With r2SCAN+rVV10, we obtain for O2 on hydroxylated m-HfO2(-111) (2.3 terminal OH, 2.3 bridging OH, 2.3 H2O per nm²) (coverage 0.76 × 10¹⁴ cm⁻², molecular state) (remark: not checked against measurements) an adsorption energy E_ads (negative = exothermic) of -0.24 eV.
With r2SCAN+rVV10, we obtain for B2H6 on hydroxylated anatase TiO2(001) with 4.7 terminal OH per nm² (coverage 0.78 × 10¹⁴ cm⁻², molecular state) (remark: not checked against measurements; the real surface's reconstruction is left out) an adsorption energy E_ads (negative = exothermic) of -0.31 eV.
With RPBE-D3//r2SCAN+rVV10, we obtain for aniline adsorbed on diamond(100)-(2×1), with one H on each dimer atom (coverage 0.99 × 10¹⁴ cm⁻², molecular state) (remark: not checked against measurements) an adsorption energy E_ads (negative = exothermic) of -0.47 eV.
Calculations on CO adsorbed on the Al(CH3)-precovered (5.3 nm⁻²), Al/Ni-terminated NiAl(110) surface (surface cell area 0.94 nm²) with optB88-vdW//rev-vdW-DF2 (remark: the same calculation in rev-vdW-DF2 missed its lab check on clean surfaces) yield an E_ads (negative if bound) of -1.29 eV and an adsorption energy penalty vs. the clean surface (positive = weaker binding) of -0.06 eV.